DFT results

Crystal	Space group	Case	Functional	Result
4H-SiC	-	N atom occupying a C lattice site next to an O interstitial defect, 4H polytype, charge +1, Cs symmetry, atom: the defect's N, with 4 Si and 1 O as neighbours	DFT-r2SCAN	ωE (stiffest axis, all other atoms clamped) 728 cm-1; single-atom vibrational frequency along the axis of intermediate stiffness with all other atoms frozen 705 cm-1; ν̃_E (softest axis, all other atoms fixed) 518 cm-1
diamond cubic Si	Fd-3m	substitutional N next to a C interstitial defect, charge -1, C1 symmetry, atom: the defect's N, with 3 Si as neighbours	DFT-r2SCAN	ωE (stiffest axis, all other atoms clamped) 756 cm-1; single-atom vibrational frequency along the axis of intermediate stiffness with all other atoms frozen 651 cm-1; ν̃_E (softest axis, all other atoms fixed) 294 cm-1
monoclinic HfO2	-	Si atom occupying a Hf lattice site next to a missing O atom, charge -1, at a 3-fold site of O, C1 symmetry, atom: the defect's Si, with 2 O and 1 Hf as neighbours	HSE06 at r2SCAN's lattice	ωE (stiffest axis, all other atoms clamped) 482 cm-1
alpha-quartz SiO2	P3221	Zr on Si's site next to interstitial H, charge +1, C1 symmetry, atom: the defect's H, with 1 O as neighbours	DFT-r2SCAN	ωE (stiffest axis, all other atoms clamped) 3195 cm-1; single-atom vibrational frequency along the axis of intermediate stiffness with all other atoms frozen 1128 cm-1; ν̃_E (softest axis, all other atoms fixed) 621 cm-1
2H-AlN	-	C atom occupying a N lattice site next to a H interstitial defect, charge 0, Cs symmetry, atom: the defect's C, with 1 H and 4 Al as neighbours	DFT-r2SCAN	ωE (stiffest axis, all other atoms clamped) 1066 cm-1; single-atom vibrational frequency along the axis of intermediate stiffness with all other atoms frozen 656 cm-1; ν̃_E (softest axis, all other atoms fixed) 623 cm-1
β-Si3N4	P63/m	interstitial H, charge -1, Cs symmetry, atom: the defect's H, with 2 Si as neighbours	DFT-r2SCAN	ωE (stiffest axis, all other atoms clamped) 2054 cm-1; single-atom vibrational frequency along the axis of intermediate stiffness with all other atoms frozen 1777 cm-1; ν̃_E (softest axis, all other atoms fixed) 1430 cm-1